(11-20) MgCd$_2$STe$_2$ surface (space group P3m1), 11.0 Å slab by WC -> IP 5.55 eV
(100) Fr$_2$HgF$_2$Cl$_2$ surface (space group I4/mmm), 9.9 Å slab by HISS -> IP 6.98 eV
YSeO3F (space group P21/m), (010) surface, 10.5 Å film by DFT (r2SCAN) -> IP 6.89 eV
(001) SrAgVTe$_3$ surface (space group P2$_1$/m), 9.4 Å slab by HISS -> IP 5.51 eV
Cd2SnGeAs4 (space group I-42m), (100) surface, 8.8 Å film by r2SCAN+D3(BJ)-ATM -> IP 4.98 eV
Rb2NaRhF6 (space group Fm-3m), (110) surface, 6.0 Å film by DFT (r2SCAN) -> IP 5.30 eV
(11-20) MgCd$_3$S$_2$Se$_2$ surface (space group R3m), 8.4 Å slab by AM05 -> IP 5.76 eV
(11-20) TaAlN$_2$ surface (space group P3m1), 6.2 Å slab by TASK -> IP 3.25 eV
(010) strontium peroxide surface (space group Immm), 10.9 Å slab by HISS -> IP 5.35 eV
(101) BeCu$_2$I$_4$ surface (space group I-42m), 5.3 Å slab by SG4 -> IP 5.21 eV
(100) HfZrSn$_2$S$_8$ surface (space group I-4m2), 12.5 Å slab by r2SCAN+D3(BJ)-ATM -> IP 6.25 eV
HfZrS$_2$Se$_2$, free-standing 2D crystal by EV93 -> IP 5.64 eV
(010) Pb$_5$SSe$_2$Te$_2$ surface (space group C2/m), 4.4 Å slab by DFT (r2SCAN) -> IP 4.85 eV
Ca3InN3 (space group P63/m), (0001) surface, 10.0 Å film by rMS-RPBEl -> IP 3.80 eV
(11-20) SrCaNF surface (space group R3m), 9.0 Å slab by DFT (r2SCAN) -> IP 2.61 eV
ZnWN2 (space group P63/mmc), (11-20) surface, 7.2 Å film by r2SCAN+SOC -> IP 3.99 eV